Computed values

Task: estimate the r2SCAN+rVV10 result for PS5Cl [P1].
Answer: formation energy per atom -0.23 eV/atom